{"formula": "Ti3NbC4", "sg": "Pmmm", "case": "biaxially strained by -1.2% in the (001) plane", "xc": "PBEsol", "energy difference ΔE with respect to the unstrained lattice [meV atom⁻¹]": 6.416, "mean in-plane normal stress in the tension-positive convention [GPa]": -7.679}
{"formula": "Nb4N5", "sg": "I4/m", "case": "biaxially strained by -1.5% in the (100) plane", "xc": "PET-MAD-S 1.6 (machine-learned potential)", "energy difference ΔE with respect to the unstrained lattice [meV atom⁻¹]": 9.044, "mean in-plane normal stress in the tension-positive convention [GPa]": -8.679}